DFT results

r2SCAN run on Ta₂NbC₃ (Immm, No. 71) finished: magnetic moment = 0.00 μ_B/atom
r²SCAN+rVV10 run on MoAu₃P₂ (Pccm, No. 49) finished: magnetic moment = 0.00 μ_B/atom
r2SCAN run on CoGeS₃ (I4₁/amd, No. 141) finished: magnetic moment = 0.00 μ_B/atom
r2SCAN run on Fe₄Ir (I4/m, No. 87) finished: magnetic moment = 2.40 μ_B/atom
r2SCAN run on La2YCuO5 (P-3m1) finished: magnetic moment = 0.00 μ_B/atom
r2SCAN run on Li7Nb2O8 (P-1) finished: magnetic moment = 0.00 μ_B/atom
r2SCAN run on K₂NaMnH₆ (Fm3̄m, No. 225) (remark: the magnetic order is undecided) finished: magnetic moment = 0.20 μ_B/atom
r²SCAN+U run on LiCoBr2F (C2/m) (remark: the magnetic order is undecided) finished: magnetic moment = 0.07 μ_B/atom
r²SCAN+U run on CuAlCrO₄ (C2/c, No. 15) finished: magnetic moment = 0.29 μ_B/atom
r²SCAN+rVV10 run on Ba₂YBiO₆ (R3̄, No. 148) finished: magnetic moment = 0.00 μ_B/atom
r2SCAN run on Ag₂Zn₂O₅ (P3̄m1, No. 164) finished: magnetic moment = 0.00 μ_B/atom
HSE06 run on palladinite (palladium monoxide) finished: magnetic moment = 0.00 μ_B/atom
r²SCAN+rVV10 run on CuPtMo₂S₆ (P3m1, No. 156) (remark: the magnetic order is undecided) finished: magnetic moment = 0.06 μ_B/atom
PBEsol run on CsFe2P4 (I4/mmm) finished: magnetic moment = 0.00 μ_B/atom
r2SCAN run on CaY2Fe3C6 (Amm2) finished: magnetic moment = 0.00 μ_B/atom
r²SCAN+rVV10 run on MgCrSb (P4/nmm) finished: magnetic moment = 0.00 μ_B/atom
r²SCAN+U run on Fe₃GaO₄F₄ (Pmc2₁, No. 26) finished: magnetic moment = 0.00 μ_B/atom
r²SCAN+rVV10 run on CuPdCl4 (P21/c) (remark: the magnetic order is undecided) finished: magnetic moment = 0.17 μ_B/atom
r2SCAN run on Sr₂ThSe₄ (Pbam, No. 55) finished: magnetic moment = 0.00 μ_B/atom
r²SCAN+rVV10 run on GeSb2Se6 (P-1) finished: magnetic moment = 0.00 μ_B/atom
r²SCAN+rVV10 run on Rb2ZnCr2Se4 (P42/nnm) finished: magnetic moment = 0.89 μ_B/atom
r2SCAN run on GdIn₃O₆ (C2, No. 5) (remark: the magnetic order is undecided) finished: magnetic moment = 0.17 μ_B/atom
r2SCAN run on NiPdAs (P4/nmm, No. 129) finished: magnetic moment = 0.00 μ_B/atom
r2SCAN run on ScNi₂Al₂Si (P6̄2m, No. 189) finished: magnetic moment = 0.00 μ_B/atom
r²SCAN+rVV10 run on Be₂CON₂ (Cmc2₁, No. 36) finished: magnetic moment = 0.00 μ_B/atom
r²SCAN+rVV10 run on GeSbAsSe5 (Pnma) finished: magnetic moment = 0.00 μ_B/atom
r²SCAN+rVV10 run on Sn₅Te₄ (P3̄m1, No. 164) finished: magnetic moment = 0.00 μ_B/atom
r²SCAN+rVV10 run on Sn₃GeTe₄ (I4̄3m, No. 217) finished: magnetic moment = 0.00 μ_B/atom
r²SCAN+U run on KMn3Fe2O8(OH)3 (P63/m) finished: magnetic moment = 0.00 μ_B/atom
r²SCAN+rVV10 run on PdGeSb₂S₆ (C2/m, No. 12) finished: magnetic moment = 0.00 μ_B/atom
r2SCAN run on Li₂NiN (P3̄m1, No. 164) finished: magnetic moment = 0.00 μ_B/atom
r2SCAN run on AlTi4Mo16S32 (P-43m) (remark: the magnetic order is undecided) finished: magnetic moment = 0.06 μ_B/atom